Calculated properties

ZrOSCl6 (space group P21/c)
functional: HSE06
calculated direct gap E_g^dir: 4.45 eV
calculated E_g (with SOC): 4.45 eV

BaO8SiV2 (space group C2/m, monoclinic)
functional: r2SCAN
b-axis hole effective mass: 1.2 m_e
m_h at 6° to [100]: 4.2 m_e
effective mass of holes at 6° to the ab-plane normal: 26 m_e

Sr2Mo3As3 (space group P-6m2)
functional: r2SCAN
density of states at the Fermi energy: 0.12 per eV per atom

Ba3O7Sr4 (space group Immm, orthorhombic)
functional: r2SCAN
ΔE(VB1–VB2): 0.00 eV

CoGa3Li3O8 (space group R-3m, rhombohedral)
functional: r2SCAN+U
average net Bader charge per Li atom: 0.91 e
average net Bader charge per Co atom: 1.65 e
average net Bader charge per Ga atom: 1.97 e
average net Bader charge per O atom: -1.29 e

MnRhZn2 (space group I4/mmm, tetragonal)
functional: r2SCAN
interband imaginary permittivity ε″ at 3 eV: 14
interband imaginary permittivity ε″ at 5 eV: 6.3

O7RuSm3 (space group Amm2, orthorhombic)
functional: r2SCAN shifted to the HSE06 gap
remark: 4f levels left out
calculated absorption onset relative to the band gap: 0.12 eV
direct absorption onset at α = 10 μm⁻¹: 3.06 eV
α_dir(589 nm): 0.00 per μm
ideal solar cell efficiency η (thickness L = 0.5 μm, direct absorption): 9.3 %

Mn2TaTi3 (space group P4/mmm, tetragonal)
functional: r2SCAN
shortest Ti–Mn distance: 2.55 Å
shortest Ti–Ta distance: 2.91 Å

InPdSr (space group Pbcm, orthorhombic)
functional: r2SCAN
abs(C_Q) for Pd: 138 MHz
frequency of the uppermost Pd NQR line: 41.3 MHz
electric field gradient (EFG) V_zz at indium nuclei: -8.19 ×10²¹ V/m²
In-site field-gradient asymmetry parameter: 0.30
abs(C_Q) for In: 153 MHz
frequency of the uppermost In NQR line: 25.3 MHz

AgCa3Sn (space group Cmcm, orthorhombic)
functional: r2SCAN
intensity reflection coefficient at 450 nm: 45 %
intensity reflection coefficient at 550 nm: 55 %
intensity reflection coefficient at 633 nm: 63 %
intensity reflection coefficient at 650 nm: 63 %

Sr3Ga2Ge4 (space group C2/m)
functional: r2SCAN
enthalpy of formation: -0.59 eV per atom

Mo3Ta4 (space group I4/mmm, tetragonal)
functional: r2SCAN
absorption cross section per unit volume of a small sphere in water from 400 to 700 nm: 12 μm²/μm³
absorption cross section per unit volume of a small sphere in water from 700 to 1350 nm: 5.4 μm²/μm³